{"compound": "CuZnPdF₆", "space_group": "P3̄1c", "method": "r2SCAN and HSE06", "optical permittivity ε_opt": 2.68, "ionic contribution to the dielectric constant": 3.35, "optical refractive index": 1.64, "refractive index anisotropy (Δn)": 0.018, "sub-bandgap reflectance": 0.058, "optical polarizability [Å³ per formula unit]": 9.39}
{"compound": "kolbeckite (ScPO₄·2H₂O)", "measured": "refractive index 1.59 (kolbeckite, at 589 nm)", "method": "r²SCAN", "optical permittivity ε_opt": 2.63, "ionic contribution to the dielectric constant": 3.86, "optical refractive index": 1.62, "refractive index anisotropy (Δn)": 0.038, "sub-bandgap reflectance": 0.056, "optical polarizability [Å³ per formula unit]": 10.4}
{"compound": "Ho₂NiB₄O₁₀", "space_group": "P2₁/c", "method": "r2SCAN+U and HSE06", "optical permittivity ε_opt": 3.42, "ionic contribution to the dielectric constant": 5.97, "optical refractive index": 1.85, "refractive index anisotropy (Δn)": 0.043, "sub-bandgap reflectance": 0.089, "optical polarizability [Å³ per formula unit]": 16.1}
{"compound": "YInSeS", "space_group": "P-6m2", "method": "HSE06", "optical permittivity ε_opt": 7.79, "optical refractive index": 2.79, "refractive index anisotropy (Δn)": 0.172, "sub-bandgap reflectance": 0.223, "optical polarizability [Å³ per formula unit]": 17.6}
{"compound": "NiMoO₄", "space_group": "Cmcm", "method": "r2SCAN+U and HSE06", "optical permittivity ε_opt": 3.88, "ionic contribution to the dielectric constant": 3.03, "optical refractive index": 1.97, "refractive index anisotropy (Δn)": 0.099, "sub-bandgap reflectance": 0.107, "optical polarizability [Å³ per formula unit]": 8.89}
{"compound": "AgNiO(AsO4)", "space_group": "P-1", "method": "r2SCAN+U and HSE06", "optical permittivity ε_opt": 6.71, "ionic contribution to the dielectric constant": 7.81, "optical refractive index": 2.59, "refractive index anisotropy (Δn)": 1.178, "sub-bandgap reflectance": 0.196, "optical polarizability [Å³ per formula unit]": 15.0}
{"compound": "Ca₂TaWO₆", "space_group": "P2₁/c", "method": "HSE06", "optical permittivity ε_opt": 5.56, "optical refractive index": 2.36, "refractive index anisotropy (Δn)": 0.117, "sub-bandgap reflectance": 0.163, "optical polarizability [Å³ per formula unit]": 17.7}
{"compound": "NaNb₃O₈", "space_group": "Pmmn", "method": "HSE06", "optical permittivity ε_opt": 3.72, "optical refractive index": 1.93, "refractive index anisotropy (Δn)": 0.225, "sub-bandgap reflectance": 0.101, "optical polarizability [Å³ per formula unit]": 19.4}